Ge(110) surface with all other surface sites capped by H, reaction I* + H* → HI(g) (recombinative desorption) at two bonded surface atoms (Ge-I and Ge-H), surface supercell of 1.36 nm² by transition-state theory on RPBE//r²SCAN+rVV10 (remark: r2SCAN+rVV10 missed its lab check on barriers) => decadic logarithm of the kinetic constant for passing over the barrier, k in s⁻¹, at 300 °C -0.9, decadic logarithm of the kinetic constant for passing over the barrier, k in s⁻¹, at 400 °C 1.2, decadic logarithm of the kinetic constant for passing over the barrier, k in s⁻¹, at 500 °C 2.8
clean InN(0001)-(2×2) surface with In adatoms, reaction C3H8(g) → CH(CH3)2* + H* (dissociative adsorption; CH(CH3)2 goes to the In adatom and H to the In rest atom) at an adatom and the nearest rest atom (bare In and bare In), surface supercell of 1.30 nm² by transition-state theory on r²SCAN+rVV10 (remark: this method missed its lab check on barriers; its electronic state is in doubt; the path was followed in a higher electronic state; the surface has already gained unpaired spins) => log10 of the surface reaction rate constant in s⁻¹, starting from the adsorbed state, at 400 °C -0.4, log10 of the surface reaction rate constant in s⁻¹, starting from the adsorbed state, at 550 °C 1.9, log10 of the surface reaction rate constant in s⁻¹, starting from the adsorbed state, at 700 °C 3.5
SiO₂(101) (α-cristobalite, 4.9 single silanols/nm²), reaction O-SiH3* + HCOOH → O-SiH2(O2CH)* + H2 (co-reactant's ligand exchange; following O-H* + SiH3(NiPr2) → O-SiH3* + HNiPr2; the grafted Si is bonded to one O of the surface), simulation cell of area 1.63 nm² by transition-state theory on rev-vdW-DF2//r²SCAN+rVV10 (remark: r2SCAN+rVV10 missed its lab check on barriers) => base-10 logarithm of the forward reaction rate constant (s⁻¹) from the adsorbed complex at 300 °C 1.1, base-10 logarithm of the forward reaction rate constant (s⁻¹) from the adsorbed complex at 400 °C 2.6
otherwise unpassivated GaSb(110) surface, reaction C2H5* + H* → C2H6(g) (recombinative desorption) at two bonded surface atoms (Ga-C2H5 and Sb-H), surface supercell of 1.58 nm² by transition-state theory on ωB97M-V//r²SCAN+rVV10 (remark: r2SCAN+rVV10 missed its lab check on barriers) => decadic logarithm of the kinetic constant for passing over the barrier, k in s⁻¹, at 400 °C 1.3, decadic logarithm of the kinetic constant for passing over the barrier, k in s⁻¹, at 550 °C 3.4, decadic logarithm of the kinetic constant for passing over the barrier, k in s⁻¹, at 700 °C 4.9
otherwise unpassivated GaN(101̄0) surface, reaction OH* + H* → O* + H2(g) (elimination from an adsorbed fragment; the group's H leaves with the other site's H, and its O atom bonds to that site) at two bonded surface atoms (Ga-OH and N-H), surface supercell of 1.32 nm² by transition-state theory on r²SCAN+rVV10 (remark: not checked against measurements) => decadic logarithm of the kinetic constant for passing over the barrier, k in s⁻¹, at 700 °C -11.0, decadic logarithm of the kinetic constant for passing over the barrier, k in s⁻¹, at 900 °C -6.9, decadic logarithm of the kinetic constant for passing over the barrier, k in s⁻¹, at 1100 °C -4.1
β-Si₃N₄(0001) surface with 6.0 NH₂/nm² and 6.0 NH/nm², reaction N-H* + Ni(iPr-amd)2 → N-Ni(iPr-amd)* + HiPr-amd (first ligand exchange; iPr-amd = N,N'-diisopropylacetamidinato), surface supercell of 1.50 nm² by transition-state theory on rev-vdW-DF2//r²SCAN+rVV10 (remark: r2SCAN+rVV10 missed its lab check on barriers; a higher saddle may lie on the way; a spin crossing wasn't calculated; the products lie above the transition state) => log10 of the surface reaction rate constant in s⁻¹, starting from the adsorbed state, at 100 °C -4.7, log10 of the surface reaction rate constant in s⁻¹, starting from the adsorbed state, at 200 °C -0.9, log10 of the surface reaction rate constant in s⁻¹, starting from the adsorbed state, at 300 °C 1.5, log10 of the surface reaction rate constant in s⁻¹, starting from the adsorbed state, at 400 °C 3.3
hydroxylated β-Ga₂O₃ substrate, (010) face, OH site density 5.8 nm^-2 (terminal) and 5.8 nm^-2 (bridging), reaction O-H* + O-GaCl2* → (O)2GaCl* + HCl (later ligand exchange; following O-H* + GaCl3 → O-GaCl2* + HCl; the grafted Ga is bonded to one O and two OH of the surface), surface supercell of 1.37 nm² by transition-state theory on RPBE//r²SCAN+rVV10 (remark: r2SCAN+rVV10 missed its lab check on barriers; a lower path may exist; the saddle may be that of another motion) => decadic logarithm of the kinetic constant for passing over the barrier, k in s⁻¹, at 100 °C -0.4, decadic logarithm of the kinetic constant for passing over the barrier, k in s⁻¹, at 200 °C 2.6, decadic logarithm of the kinetic constant for passing over the barrier, k in s⁻¹, at 300 °C 4.5, decadic logarithm of the kinetic constant for passing over the barrier, k in s⁻¹, at 400 °C 5.9
LaF₃(0001), ligand transfer F* + AlCl(CH3)2 → CH3* + AlFCl(CH3), which hands CH3 to a top La atom (originally bonded to 9 F; already with 1 CH3 in place of as many F), cell area 1.33 nm² by transition-state theory on ωB97M-V//r²SCAN+rVV10 (remark: r2SCAN+rVV10 missed its lab check on barriers; a higher saddle may lie on the way; a lower path may exist; the products lie above the transition state) => log10 of the surface reaction rate constant in s⁻¹ at 150 °C, from the adsorbed state -13.0, log10 of the surface reaction rate constant in s⁻¹ at 250 °C, from the adsorbed state -8.1, log10 of the surface reaction rate constant in s⁻¹ at 350 °C, from the adsorbed state -4.8
LiF(100), ligand transfer F* + SiCl(CH3)3 → Cl* + SiF(CH3)3, which hands Cl to a top Li atom (originally bonded to 5 F), 1.18 nm² cell by transition-state theory on rev-vdW-DF2//r²SCAN+rVV10 (remark: r2SCAN+rVV10 missed its lab check on barriers; the products lie above the transition state) => log10 of the surface reaction rate constant in s⁻¹ at 150 °C, from the adsorbed state -3.3, log10 of the surface reaction rate constant in s⁻¹ at 250 °C, from the adsorbed state -0.2, log10 of the surface reaction rate constant in s⁻¹ at 350 °C, from the adsorbed state 1.9
clean InP(110) slab, reaction H2S(g) → SH* + H* (dissociative adsorption; SH goes to the In atom and H to the P atom) at two top atoms that face each other across a trough (bare In and bare P), simulation cell of area 1.47 nm² by transition-state theory on RPBE//r²SCAN+rVV10 (remark: r2SCAN+rVV10 missed its lab check on barriers) => base-10 logarithm of the forward reaction rate constant (s⁻¹) from the adsorbed complex at 400 °C 11.7, base-10 logarithm of the forward reaction rate constant (s⁻¹) from the adsorbed complex at 550 °C 11.9, base-10 logarithm of the forward reaction rate constant (s⁻¹) from the adsorbed complex at 700 °C 12.0
otherwise hydrogen-terminated Si(001)-2×1 surface, reaction GeCl3* + H* → GeCl2* + HCl(g) (elimination from an adsorbed fragment; the group's Cl leaves with the other site's H) at the two atoms of one dimer (Si-GeCl3 and Si-H), simulation cell of area 2.36 nm² by transition-state theory on HSE06-D3(BJ)//r²SCAN+rVV10 (remark: not checked against measurements; the products lie above the transition state; the saddle may be that of another motion) => barrier-crossing rate constant at 400 °C expressed as log10(k/s⁻¹) -6.0, barrier-crossing rate constant at 600 °C expressed as log10(k/s⁻¹) -1.4, barrier-crossing rate constant at 800 °C expressed as log10(k/s⁻¹) 1.6, barrier-crossing rate constant at 1000 °C expressed as log10(k/s⁻¹) 3.6
(001) surface of monoclinic HfO₂, hydroxylated with 7.6 bridging OH per nm², reaction O-H* + O-Zr(NMe2)3* → (O)2Zr(NMe2)2* + HNMe2 (later ligand exchange; following O-H* + Zr(NMe2)4 → O-Zr(NMe2)3* + HNMe2; the grafted Zr is bonded to two O and one OH of the surface), simulation cell of area 1.06 nm² by transition-state theory on RPBE//r²SCAN+rVV10 (remark: r2SCAN+rVV10 missed its lab check on barriers) => barrier-crossing rate constant at 100 °C expressed as log10(k/s⁻¹) 7.7, barrier-crossing rate constant at 200 °C expressed as log10(k/s⁻¹) 8.7, barrier-crossing rate constant at 300 °C expressed as log10(k/s⁻¹) 9.3, barrier-crossing rate constant at 400 °C expressed as log10(k/s⁻¹) 9.8
clean rutile TiO₂(110), reaction NH3 → NH2* + H* (dissociative adsorption), surface supercell of 1.15 nm² by transition-state theory on HSE06-D3(BJ)//r²SCAN+rVV10 (remark: r2SCAN+rVV10 missed its lab check on barriers; sensitive to the slab's thickness) => log10 of the surface reaction rate constant in s⁻¹, starting from the adsorbed state, at 100 °C 3.5, log10 of the surface reaction rate constant in s⁻¹, starting from the adsorbed state, at 200 °C 5.3, log10 of the surface reaction rate constant in s⁻¹, starting from the adsorbed state, at 300 °C 6.5, log10 of the surface reaction rate constant in s⁻¹, starting from the adsorbed state, at 400 °C 7.4
hydroxylated rutile SnO2(110), with 4.7 terminal OH and 4.7 bridging OH per nm², reaction O-H* + TiCl4 → O-TiCl3* + HCl (first ligand exchange), 1.29 nm² cell by transition-state theory on r²SCAN+rVV10 (remark: this method missed its lab check on barriers; sensitive to the slab's thickness; the saddle may be that of another motion) => common logarithm of the rate constant in s⁻¹ for going from an intermediate over the barrier at 100 °C 2.8, common logarithm of the rate constant in s⁻¹ for going from an intermediate over the barrier at 200 °C 5.3, common logarithm of the rate constant in s⁻¹ for going from an intermediate over the barrier at 300 °C 6.9, common logarithm of the rate constant in s⁻¹ for going from an intermediate over the barrier at 400 °C 8.1
bare α-Al2O3(0001), reaction SiH2(NHtBu)2 → SiH2(NHtBu)* + NHtBu* (dissociative adsorption), simulation cell of area 1.37 nm² by transition-state theory on RPBE//r²SCAN+rVV10 (remark: r2SCAN+rVV10 missed its lab check on barriers) => base-10 logarithm of the forward reaction rate constant (s⁻¹) from the adsorbed complex at 100 °C 6.1, base-10 logarithm of the forward reaction rate constant (s⁻¹) from the adsorbed complex at 200 °C 7.6, base-10 logarithm of the forward reaction rate constant (s⁻¹) from the adsorbed complex at 300 °C 8.6, base-10 logarithm of the forward reaction rate constant (s⁻¹) from the adsorbed complex at 400 °C 9.3
chlorine-passivated Si₀.₅Ge₀.₅(100)-2×1 surface with a single Cl bonded to every dimer atom, etch step (*Si)GeCl3 → *SiCl + GeCl2(g) (GeCl2 leaving; once the site has reacted with 2 Cl2), at the Ge that starts bonded to Cl at 2.18, Cl at 2.18, Cl at 2.20, Cl at 2.77 and Si at 2.53 Å, whose 2.18 Å bond breaks, whose 2.53 Å bond breaks, 1.22 nm² cell by transition-state theory on RPBE//r²SCAN+rVV10 (remark: r2SCAN+rVV10 missed its lab check on barriers; a lower path may exist; includes the strain of a crowded layer; one random arrangement of the alloy) => lg(k/s⁻¹) for surmounting the energy barrier at 25 °C 8.1, lg(k/s⁻¹) for surmounting the energy barrier at 250 °C 10.2, lg(k/s⁻¹) for surmounting the energy barrier at 600 °C 11.3